crystal & symmetry & case & functional & remark & result \\
\hline
Hf2CBi & P63/mmc & - & r²SCAN & - & density of states N(E) averaged over approximately E$_F$ ± 0.2 eV 0.414 states/eV per atom; polycrystalline shear modulus in the Voigt-Reuss-Hill approximation 57.55 GPa; VRH-averaged elastic modulus E 151.4 GPa; C11 199.7 GPa; C12 129.9 GPa; C13 83.52 GPa \\
NiAs-type titanium monotelluride & P6$_3$/mmc, no. 194 & at 4.5 GPa & N12 & - & density of states N(E) averaged over approximately E$_F$ ± 0.2 eV 0.498 states/eV per atom; mean Fermi velocity ⟨v$_F$⟩ 2.313 10⁵ m/s \\
La3PbN2 & I4/mmm & on the lattice of La3SnN2 & r²SCAN & - & density of states N(E) averaged over approximately E$_F$ ± 0.2 eV 0.501 states/eV per atom \\
GaAl & Cmcm, no. 63 & on the lattice of AlSb & GGA-PBEsol & doubtful & density of states N(E) averaged over approximately E$_F$ ± 0.2 eV 0.653 states/eV per atom; mean Fermi velocity ⟨v$_F$⟩ 8.324 10⁵ m/s \\